First-principles data

compound & symmetry & case & theory & remark & result \\
\hline
TaW2Cu & Fm-3m & - & hybrid DFT (HSE06) & doubtful & electronic density of states near the Fermi level (within about 0.2 eV) 0.498 states/eV per atom \\
Co$_{3}$Ni & P4/mmm, no. 123 & - & DFT (PBEsol) & - & electronic density of states near the Fermi level (within about 0.2 eV) 1.090 states/eV per atom; average Fermi velocity 3.009 10⁵ m/s; electron spin polarization in an energy window around E$_{F}$ -72.28 %; largest single-site spin moment (m$_{max}$) 1.650 Bohr magnetons; E$_{MAE}$ (easy axis > 0) -0.024 meV per atom; MCA energy density (+ easy axis, − easy plane) -0.369 MJ/m³ \\
Sr$_{2}$Pd$_{3}$MgBi$_{4}$ & P$\bar{4}$m2, no. 115 & - & LDA (VWN) & doubtful & electronic density of states near the Fermi level (within about 0.2 eV) 0.348 states/eV per atom \\
PdAu$_{4}$Ag$_{3}$ & I4/mmm, no. 139 & - & DFT (r2SCAN) & - & electronic density of states near the Fermi level (within about 0.2 eV) 0.298 states/eV per atom \\
FeNi$_{5}$As & P4/mmm, no. 123 & external pressure of 5 GPa & DFT (PBEsol) & - & electronic density of states near the Fermi level (within about 0.2 eV) 0.512 states/eV per atom; electron spin polarization in an energy window around E$_{F}$ -20.33 %; largest single-site spin moment (m$_{max}$) 2.966 Bohr magnetons; E$_{MAE}$ (easy axis > 0) -0.013 meV per atom; MCA energy density (+ easy axis, − easy plane) -0.187 MJ/m³; orbital magnetic moment of the most magnetic element 0.054 Bohr magnetons \\
VRu3 & Pm-3m & on the lattice of VCo3 & DFT (PBEsol) & - & electronic density of states near the Fermi level (within about 0.2 eV) 0.799 states/eV per atom; average Fermi velocity 6.211 10⁵ m/s \\
Ru & - & - & DFT (PBEsol) & - & electronic density of states near the Fermi level (within about 0.2 eV) 0.765 states/eV per atom; average Fermi velocity 6.988 10⁵ m/s \\
Co$_{4}$Al$_{3}$Ni$_{3}$ & P3m1, no. 156 & - & hybrid DFT (HSE06) & - & electronic density of states near the Fermi level (within about 0.2 eV) 0.319 states/eV per atom; electron spin polarization in an energy window around E$_{F}$ -30.71 %; largest single-site spin moment (m$_{max}$) 2.211 Bohr magnetons \\
CaLa2CoO6 & R-3 & - & vdW-DF-cx & - & electronic density of states near the Fermi level (within about 0.2 eV) 0.602 states/eV per atom; electron spin polarization in an energy window around E$_{F}$ -99.92 %; largest single-site spin moment (m$_{max}$) 0.756 Bohr magnetons \\
CoAl$_{5}$ & P$\bar{6}$2m, no. 189 & - & DFT (r2SCAN) & - & electronic density of states near the Fermi level (within about 0.2 eV) 0.651 states/eV per atom \\
Ag$_{7}$Cd & Fm$\bar{3}$m, no. 225 & in the Ag$_{7}$In lattice & r²SCAN+rVV10 & - & electronic density of states near the Fermi level (within about 0.2 eV) 0.279 states/eV per atom \\
UPt2Sn & P63/mmc & +1.6% biaxial strain in the (0001) plane & DFT-LDA & - & electronic density of states near the Fermi level (within about 0.2 eV) 1.552 states/eV per atom; electron spin polarization in an energy window around E$_{F}$ 35.41 %; largest single-site spin moment (m$_{max}$) 0.899 Bohr magnetons; strain energy per atom 4.847 meV per atom; average in-plane normal stress (+ tensile, − compressive) 2.398 GPa \\
RbCo$_{3}$O$_{6}$ & C2/m, no. 12 & +1% (010) biaxial strain & DFT (PBEsol) & - & electronic density of states near the Fermi level (within about 0.2 eV) 0.672 states/eV per atom; electron spin polarization in an energy window around E$_{F}$ -89.40 %; largest single-site spin moment (m$_{max}$) 0.544 Bohr magnetons; strain energy per atom 1.000 meV per atom; average in-plane normal stress (+ tensile, − compressive) 1.488 GPa \\
AgInSeTe & R3m & +2.4% biaxial strain in the (0001) plane, other dimensions held & DFT (PBEsol) & - & electronic density of states near the Fermi level (within about 0.2 eV) 0.285 states/eV per atom; strain energy per atom 11.31 meV per atom; average in-plane normal stress (+ tensile, − compressive) 2.529 GPa \\
In$_{2}$GaAs$_{3}$ & Immm, no. 71 & - & DFT-LDA & - & electronic density of states near the Fermi level (within about 0.2 eV) 0.568 states/eV per atom \\
TiWNbC$_{3}$ & P3m1, no. 156 & - & WC & - & electronic density of states near the Fermi level (within about 0.2 eV) 0.378 states/eV per atom \\
NbSnPtS6 & R3 & - & HISS+SOC & - & electronic density of states near the Fermi level (within about 0.2 eV) 0.283 states/eV per atom \\
TaRuCoGa & F$\bar{4}$3m, no. 216 & +2% (111) biaxial strain & DFT (r2SCAN) & - & electronic density of states near the Fermi level (within about 0.2 eV) 0.339 states/eV per atom; average Fermi velocity 3.807 10⁵ m/s; electron spin polarization in an energy window around E$_{F}$ 95.04 %; largest single-site spin moment (m$_{max}$) 1.193 Bohr magnetons; orbital magnetic moment of the most magnetic element 0.048 Bohr magnetons; strain energy per atom 14.40 meV per atom \\
Ti2PtSe6 & C2/m & - & DFT-LDA & - & electronic density of states near the Fermi level (within about 0.2 eV) 0.254 states/eV per atom \\
Ti$_{3}$MoC$_{3}$N & R3m, no. 160 & -2.25% equibiaxial strain in (10$\bar{1}$0), other strain components zero & hybrid DFT (HSE06) & - & electronic density of states near the Fermi level (within about 0.2 eV) 0.275 states/eV per atom \\
TiV$_{5}$Ge$_{2}$ & P$\bar{4}$m2, no. 115 & external pressure of 12 GPa & r²SCAN-L & - & electronic density of states near the Fermi level (within about 0.2 eV) 1.406 states/eV per atom \\
RhCo$_{2}$Ni & Pmm2, no. 25 & +0.75% (001) biaxial strain & DFT-LDA & - & electronic density of states near the Fermi level (within about 0.2 eV) 1.143 states/eV per atom; average Fermi velocity 2.644 10⁵ m/s; electron spin polarization in an energy window around E$_{F}$ -29.95 %; largest single-site spin moment (m$_{max}$) 1.628 Bohr magnetons \\
Au5In & P-62m & - & OFR2 & - & electronic density of states near the Fermi level (within about 0.2 eV) 0.298 states/eV per atom \\
Ta$_{2}$ZrS$_{2}$Se$_{4}$ & P3m1, no. 156 & - & OFR2 & - & electronic density of states near the Fermi level (within about 0.2 eV) 0.630 states/eV per atom \\